DFT results

- CoPdAs (P-62m): r2SCAN with the coupling to phonons Sommerfeld coefficient γ in r2SCAN 2.39 mJ/(mol K²)
- monoclinic Zr2TiN2 (zirconium titanium nitride) (C2/m, #12): r2SCAN with the coupling to phonons Sommerfeld coefficient γ in r2SCAN 5.41 mJ/(mol K²)
- tetragonal Sc2TiN3 (scandium titanium nitride) (I4/mmm, #139): r2SCAN with the coupling to phonons Sommerfeld coefficient γ in r2SCAN 4.55 mJ/(mol K²)
- rhombohedral Mo3C2 (molybdenum carbide) (R-3c, #167): r2SCAN with the coupling to phonons Sommerfeld coefficient γ in r2SCAN 25.41 mJ/(mol K²)
- rhombohedral MoCrB4 (molybdenum chromium boride) (R3m, #160): r2SCAN with the coupling to phonons Sommerfeld coefficient γ in r2SCAN 6.60 mJ/(mol K²)
- Pr2IrPt3 (R-3m): r2SCAN with the coupling to phonons Sommerfeld coefficient γ in r2SCAN 20.25 mJ/(mol K²)